DFT results

Task: estimate the GGA-PBEsol result for a (001)-oriented surface of Cr2Hf2C3 [C2/m, #12] (9.7 Å slab).
Answer: work function 4.19 eV

Task: estimate the MACE-MPA-0 (machine-learned potential) result for Ga substituting for Zn (Ga_Zn) (site 4 of 4) in ordered ZnS0.25Te0.75 [P3m1, #156] (1 of 16 replaced).
Answer: substitution energy 0.32 eV

Task: estimate the HSE result for Sn substituting for Ca (Sn_Ca) in monoclinic CaGe2O5 (1 of 4 replaced).
Answer: substitution energy 5.41 eV

Q: What does HSE give for neutral Sb on the Al site (Sb_Al) in ordered Ga0.5Al0.5P0.75Sb0.25 [C2, #5] (pure-element reservoirs, 32-atom supercell) (remark: doubtful: it includes the strain energy of another functional's geometry)?
A: The defect formation enthalpy ΔH_f is 2.92 eV.

Task: estimate the GGA-PBEsol result for a neutral Sc vacancy in CaScIn6 [P4/mmm] (32-atom cell).
Answer: electronic density of states near the Fermi level (within about 0.4 eV) 0.488 states/eV per atom

Q: What does OFR2 give for VMo2C2 [R-3m, #166] (remark: doubtful: it includes the strain energy of another functional's geometry)?
A: The formation energy from the elements is -0.31 eV atom⁻¹.

Q: What does rVV10 give for a sheet of Nb3WSe8 [Cm, #8] (2 monolayers)?
A: The cleavage energy is 0.51 J/m².

Measurements on VO2 (P21/c) find a work function of 4.81 eV.
Task: estimate the r²SCAN result for a (100)-oriented surface of tetragonal rutile VO2 (11.3 Å slab).
Answer: work function 5.98 eV